Computed values

Calculations on KMnSe2 (potassium manganese selenide) (#2) with r²SCAN+rVV10 yield a net magnetic moment μ of 0.0 μB/atom.